First-principles data

Crystal & Space group & Method & Energy separation ΔE to the next valence band [eV] \\
\hline
InTaO4 & Cmmm & r2SCAN & 0.43 \\
Mo3ZrMgO12 & Pna2_1 & r2SCAN & 0.00 \\
InBiTl2Cl6 & R3 & r²SCAN+rVV10 & 1.34 \\
RaClF & P4/nmm & r²SCAN+rVV10 & 0.02 \\